Simulation summary

CHCHCCHCHC adsorbed on the Ru(10-11) surface | RPBE//rev-vdW-DF2 (remark: the same calculation in rev-vdW-DF2 missed its lab check) | reaction energy of formation from gaseous CH4 and gaseous H2: 6.48 eV
Rh(211) slab carrying adsorbed Rh(cyclo[CH2CHCHCHCHCH]) | rev-vdW-DF2 (remark: this method missed its lab check) | formation energy relative to Rh(s), CH4(g) and H2(g): 4.18 eV